{"formula": "La2TiMn3B4 (lanthanum titanium manganese boride)", "sg": "C222", "xc": "DFT (r2SCAN)", "remark": "doubtful: it includes the strain energy of another functional's geometry", "LaMn2B2–LaTi2B2 mixing energy (I4/mmm endmembers as reference) [meV per atom]": 48.32}
{"formula": "chalcopyrite zinc tin antimonide", "xc": "DFT (PBEsol)", "G_Hill [GPa]": 23.25, "Young's modulus (Voigt–Reuss–Hill average) [GPa]": 59.91, "elastic stiffness coefficient c11 [GPa]": 68.35, "elastic stiffness coefficient c12 [GPa]": 37.05, "elastic stiffness coefficient c13 [GPa]": 36.13, "elastic stiffness coefficient c33 [GPa]": 69.23}
{"formula": "Ta2MoO6 (tantalum molybdenum oxide)", "sg": "P42/mnm", "xc": "PET-MAD-S 1.6 (machine-learned potential)", "lowest zone-center optical phonon frequency (negative if imaginary) [cm^-1]": 79.17}
{"formula": "Ru3CoAl4 intermetallic", "sg": "P4/mmm", "case": "neutral ruthenium vacancy (VRu) (8-fold site), 32-atom cell", "xc": "hybrid DFT (HSE06)", "average DOS within approximately ±0.4 eV of the Fermi level [states/eV per atom]": 0.427}
{"formula": "Sc4CN", "sg": "C2/m", "xc": "TM", "remark": "doubtful: it includes the strain energy of another functional's geometry", "formation energy [eV/atom]": -0.95}
{"formula": "Cs5F4Cl", "sg": "C2/m", "case": "(110) surface, 8.1 Å film", "xc": "DFT (PBEsol)", "calculated direct gap E_g,dir [eV]": 4.297}
{"formula": "ordered Rb0.5Li0.5Cl", "sg": "P4/nmm", "case": "(100) facet, 11.8 Å film", "xc": "WC", "remark": "doubtful: it includes the strain energy of another functional's geometry", "surface energy σ [J m⁻²]": 0.19}
{"formula": "Tl3Cd2I7 (thallium cadmium iodide)", "sg": "Pbam", "case": "(010) facet, 22.1 Å film", "xc": "hybrid DFT (HSE06)", "calculated direct gap E_g,dir [eV]": 2.666}
{"formula": "CaPdPtGe2 (calcium palladium platinum germanide)", "sg": "Cmme", "xc": "SOGGA11", "average DOS within approximately ±0.4 eV of the Fermi level [states/eV per atom]": 0.474}
{"formula": "MgScNO", "sg": "P4/mmm", "xc": "SevenNet-l3i5 (machine-learned potential)", "B_0 [GPa]": 166}
{"formula": "CrRh4", "sg": "I4/m", "case": "(110) surface, 4.2 Å film", "xc": "BLYP", "vacuum work function [eV]": 3.99}
{"formula": "Ba3Pd7Ag2 intermetallic", "sg": "C2/m", "case": "indium dopant on a silver site (InAg), 1 in 6", "xc": "DFT (r2SCAN)", "lattice parameter along the a axis [angstrom]": 9.870, "cell length b [angstrom]": 5.700, "c [angstrom]": 9.582, "average distance from the dopant site to its 6 nearest neighbors [angstrom]": 2.743, "volume change per atom [%]": 0.796}
{"formula": "NiGe4 (nickel germanide)", "sg": "P4/nbm", "xc": "PET-OMat-S (machine-learned potential)", "V/N [Å3/atom]": 16.8}
{"formula": "Mg3CdZn4S8", "sg": "Cm", "case": "neutral S interstitial, 32-atom cell", "xc": "DFT (PBEsol)", "calculated largest energy gap near the Fermi level [eV]": 1.585, "calculated highest occupied to lowest unoccupied eigenvalue gap [eV]": 1.585}
{"formula": "FeCo5 intermetallic", "sg": "P-3m1", "case": "(10-10) facet, 10.2 Å film", "xc": "DFT (r2SCAN)", "remark": "doubtful: the cells may differ in a second way, such as a distortion that only some of them made, so their differences needn't come from the stated change", "vacuum work function [eV]": 4.65}
{"formula": "TeAsI", "sg": "P21/m", "case": "two-dimensional structure, 3 layers", "xc": "rVV10", "cleavage energy [J m⁻²]": 0.36}
{"formula": "CoNi2Zn", "sg": "P4/mmm", "case": "(110) surface, 3.6 Å film", "xc": "DFT (PBEsol)", "surface energy σ [J m⁻²]": 2.20}
{"formula": "BaSr2Zn", "sg": "P4/mmm", "case": "(110) surface, 8.4 Å film", "xc": "optB88-vdW", "vacuum work function [eV]": 1.10}
{"formula": "Hf3MoRu2 intermetallic", "case": "thin (110)-oriented layer, about 11 Å thick, with Fe for the outermost Ru", "xc": "DFT (PBEsol)", "vacuum work function [eV]": 4.29}
{"formula": "Ca2BN2F", "sg": "Pnma", "case": "(001) facet, 14.9 Å film", "xc": "WC", "remark": "doubtful: it includes the strain energy of another functional's geometry", "surface energy σ [J m⁻²]": 0.94}
{"formula": "GaAlPAs", "sg": "P3m1", "case": "neutral aluminum-on-phosphorus antisite (AlP), 36-atom cell", "xc": "DSH", "remark": "doubtful", "calculated largest energy gap near the Fermi level [eV]": 0.719, "net μ_spin per cell [μ_B]": 2}
{"formula": "Bi3As5Se12", "sg": "Pm", "xc": "hybrid DFT (HSE06)", "V/N [Å3/atom]": 28.7}
{"formula": "InGaAsSb", "sg": "Cm", "case": "neutral indium-on-gallium antisite (InGa) (site 1 of 3), 36-atom cell, from the pure elements", "xc": "DFT (LDA)", "remark": "doubtful: it includes the strain energy of another functional's geometry", "defect formation enthalpy ΔH_f [eV]": 0.04}
{"formula": "TiMo4S8Se2", "case": "neutral sulfur vacancy (VS) (site 2 of 8) in a sheet, 30-atom cell", "xc": "hybrid DFT (HSE06)", "remark": "doubtful", "calculated largest energy gap near the Fermi level [eV]": 0.235}
{"formula": "purple plague (AuAl2)", "case": "tin dopant on a gold site (SnAu), 5% Sn", "xc": "r2SCAN+D3(BJ)-ATM", "average DOS within approximately ±0.4 eV of the Fermi level [states/eV per atom]": 0.270}
{"formula": "C15 PuPt2", "case": "aluminum dopant on a platinum site (AlPt), 1 in 16", "xc": "DFT (r2SCAN)", "ΔE_sub [eV]": -1.76}
{"formula": "Ta2Nb4CN5", "sg": "Pmm2", "case": "hafnium dopant on a tantalum site (HfTa) (next to 6 N), 1 in 8", "xc": "DFT (r2SCAN)", "ΔE_sub [eV]": -0.22}
{"formula": "Ba5Al5Sn intermetallic", "sg": "P-6m2", "case": "cadmium dopant on a tin site (CdSn), 1 in 4", "xc": "PET-MAD-S 1.6 (machine-learned potential)", "ΔE_sub [eV]": 1.61}
{"formula": "Ta2SbO7F", "sg": "Cmmm", "xc": "DFT (r2SCAN)", "average electron effective mass [m0]": 0.33}
{"formula": "Au4In2Sb (gold indium antimonide)", "sg": "R-3m", "case": "(10-11) facet, 6.2 Å film", "xc": "DFT (r2SCAN)", "vacuum work function [eV]": 4.40}
{"formula": "Cr4Sn intermetallic", "sg": "I4/m", "xc": "hybrid DFT (HSE06)", "V/N [Å3/atom]": 12.8}
{"formula": "Ga2BP3", "sg": "P3m1", "xc": "PET-OMat-S (machine-learned potential)", "V/N [Å3/atom]": 17.7}